Calculated properties

Ti8C5 (R-3m) (-1% biaxial strain in the (11-20) plane) was studied in r2SCAN+D3(BJ)-ATM, where its near-Fermi-level density of states (DOS, window half-width ≈ 0.4 eV) equals 0.462 states/eV per atom, its strain-induced change in total energy equals 3.092 meV per atom and its mean in-plane stress (negative in compression) equals -4.152 GPa.
TiNbCuRuAl4 (P-4m2) (+1.5% [100] uniaxial strain) was studied in PBE, where its near-Fermi-level density of states (DOS, window half-width ≈ 0.4 eV) equals 0.647 states/eV per atom, its strain-induced change in total energy equals 1.096 meV per atom and its axial stress under uniaxial loading (tensile positive) equals 1.626 GPa.
RuNb4VN6 (P3m1) was studied in PBEsol, where its near-Fermi-level density of states (DOS, window half-width ≈ 0.4 eV) equals 0.537 states/eV per atom.
MnFe4Ni11 (Cm) ((010)-plane biaxial strain: +2.4%) was studied in PBE, where its near-Fermi-level density of states (DOS, window half-width ≈ 0.4 eV) equals 1.014 states/eV per atom, its spin polarisation near the Fermi level equals -49.31 %, its maximum spin magnetic moment on a single atom equals 3.120 μ_B, its strain-induced change in total energy equals 7.593 meV per atom and its mean in-plane stress (negative in compression) equals 4.138 GPa.